Computed values

amorphous-phase InGaZnO4, O atom (bonded to 1 In, 1 Ga and 2 Zn; 3.09 Å from the defect) at an O vacancy holding two H (charge +2; as one H on metal and a hydroxyl; the missing O was bonded to 3 In; nearest metals In at 2.0 Å, In at 2.1 Å, In at 2.3 Å, Zn at 3.1 Å and In at 3.2 Å)
functional: LAK on r2SCAN geometries
remark: such values missed their lab check; a learned potential made the glass
C_Q(¹⁷O): 2.12 MHz